| crystal | symmetry | theory | result |
|---|---|---|---|
| CuSc4N4 | I4/mmm | r²SCAN | theoretical density 4.72 g/cm³; cohesive energy (E_coh) 6.17 eV per atom; Fermi-level density of states 0.145 per eV per atom |
| pyrite-type MnTe2 | Pa-3 | r2SCAN+rVV10 | net magnetization 0.0 μB per atom |